DFT results

reaction 3 MoO2Cl2(g) + 4 H2(g) → Mo(s) + 2 MoOCl3(g) + 4 H2O(g) | CCSD(T) with measured sublimation enthalpies | ΔH$_r$ at 298 K: -0.65 eV
reaction RuCl2(CO)3(g) + CH3OH(g) → Ru(s) + HCHO(g) + 3 CO(g) + 2 HCl(g) | ωB97M(2) with measured sublimation enthalpies (remark: the same calculation in ωB97M-V missed its lab check) | ΔH$_r$ at 298 K: 2.28 eV
reaction 13 Al(C2H5)3(g) + 3 TiF4(g) → Ti3Al(s) + 12 Al(C2H5)2F(g) + 15/2 C2H4(g) + 15/2 C2H6(g) | ωB97M-V with measured sublimation enthalpies and rev-vdW-DF2's formation energy of the solid (remark: this method missed its lab check) | ΔH$_r$ at 298 K: -2.47 eV
reaction Ir(CH2CHCHCH2)Cp(g) + 18 H2O(g) → Ir(s) + 9 CO2(g) + 47/2 H2(g) | CCSD(T) with measured sublimation enthalpies | ΔH$_r$ at 298 K: 6.35 eV
reaction Al(CH3)3(g) + RuO4(g) + 9/2 H2(g) → RuAl(s) + C2H6(g) + CH4(g) + 4 H2O(g) | CCSD(T) with measured sublimation enthalpies and rev-vdW-DF2's formation energy of the solid | ΔH$_r$ at 298 K: -10.33 eV
the reaction 1/2 [NiCl2]2(g) + 8 SiH2Cl2(g) → NiSi2(s) + 6 SiHCl3(g) + 5 H2(g) | ωB97M-V with measured sublimation enthalpies and rev-vdW-DF2's formation energy of the solid (remark: this method missed its lab check) | ΔH$_r$ at 298 K: -3.77 eV
the reaction Al(CH3CH(CH2)CH3)3(g) + Rh(CH2CHCH2)3(g) → RhAl(s) + 3 CH3C(CH2)CH3(g) + 3 CH2CCH2(g) + 3 H2(g) | CCSD(T) with measured sublimation enthalpies and rev-vdW-DF2's formation energy of the solid | ΔH$_r$ at 298 K: 3.14 eV
reaction TiCpCl3(g) + 9/2 [AlH(CH3)2]2(g) → TiAl(s) + AlCp(g) + 6 Al(CH3)3(g) + AlCl3(g) + 9/2 H2(g) | ωB97M(2) with measured sublimation enthalpies and rev-vdW-DF2's formation energy of the solid (remark: the same calculation in ωB97M-V missed its lab check) | ΔH$_r$ at 298 K: 4.03 eV
reaction Pt(CH3)2(cod)(g) + 1/3 Si3H8(g) → PtSi(s) + 5 C2H2(g) + 16/3 H2(g), cod: 1,5-cyclooctadiene | CCSD(T) with measured sublimation enthalpies and rev-vdW-DF2's formation energy of the solid | ΔH$_r$ at 298 K: 8.91 eV
reaction Ta(N(CH3)2)5(g) + 3/2 [AlH(CH3)2]3(g) → Al3Ta(s) + 3/2 Al(CH3)3(g) + 5 CH3NCH2(g) + 5/2 H2(g) + 9/2 CH4(g) | ωB97M(2) with measured sublimation enthalpies and rev-vdW-DF2's formation energy of the solid (remark: the same calculation in ωB97M-V missed its lab check) | ΔH$_r$ at 298 K: 4.72 eV
reaction Ti(CH3CH(CH3)O)4(g) + Si2H6(g) → TiSi2(s) + 4 CH3C(CH3)O(g) + 5 H2(g) | ωB97M(2) with measured sublimation enthalpies and rev-vdW-DF2's formation energy of the solid (remark: the same calculation in ωB97M-V missed its lab check) | ΔH$_r$ at 298 K: 4.18 eV
the reaction Rh(EtCp)(chd)(g) + 35/2 H2(g) → Rh(s) + 13 CH4(g), chd: 1,3-cyclohexadiene | ωB97M(2) with measured sublimation enthalpies (remark: the same calculation in ωB97M-V missed its lab check) | ΔH$_r$ at 298 K: -12.22 eV
reaction 2 MoOCl4(g) + 14/3 SiH3Cl(g) → MoSi2(s) + MoO2Cl2(g) + 8/3 SiCl4(g) + 7 H2(g) | ωB97M-V with measured sublimation enthalpies and rev-vdW-DF2's formation energy of the solid (remark: this method missed its lab check) | ΔH$_r$ at 298 K: -8.06 eV
reaction Co(acac)2(g) + Al(C2H5)3(g) → CoAl(s) + 6 C2H4(g) + 4 CO(g) + 5/2 H2(g), acac: acetylacetonate | ωB97M(2) with measured sublimation enthalpies and rev-vdW-DF2's formation energy of the solid (remark: the same calculation in ωB97M-V missed its lab check) | ΔH$_r$ at 298 K: 6.42 eV
reaction 2 TaCl5(g) + 11 Al(CH3)3(g) → Ta2Al(s) + 10 Al(CH3)2Cl(g) + 13 CH3(g) | ωB97M(2) with measured sublimation enthalpies and rev-vdW-DF2's formation energy of the solid (remark: the same calculation in ωB97M-V missed its lab check) | ΔH$_r$ at 298 K: 17.26 eV
the reaction TaF5(g) + 5 Al(CH3)3(g) → Ta(s) + 5 Al(CH3)2F(g) + 5 CH3(g) | CCSD(T) with measured sublimation enthalpies | ΔH$_r$ at 298 K: 6.25 eV